Calculated properties

## C6H10O6 (C2), at 6 GPa
r2SCAN results
harmonic mean of the directional hole effective masses: 1.869 m_e

## L10 VRh, at p = 12 GPa
GW (G0W0@PBEsol) results
calculated band gap: 0.00 eV

## rhombohedral AgYS2 (R3m)
PBEsol results
atomic volume: 22.7 Å3/atom

## triclinic CaAuF5 (P-1)
HSE06 results
formation energy from the elements: -2.37 eV atom⁻¹

## Cs2LiIrO6 (Fm-3m)
PBEsol results
atomic volume: 14.9 Å3/atom

## cubic MnZnSc4Se8 (F-43m)
B3LYP results
magnetic moment: 0.36 μ_B/atom

## monoclinic SrSbO3 (C2/m)
MACE-MPA-0 (machine-learned potential) results
atomic volume: 14.8 Å3/atom

## Pd6Si (P4/mmm), at 4 GPa
OFR2 results
density of states N(E) averaged over approximately EF ± 0.2 eV: 0.569 states/eV per atom